Crystal & Space group & Theory & Volume per atom [Å^3/atom] \\
\hline
K₂B₂O₃S & P1 & r²SCAN+rVV10 & 18.0 \\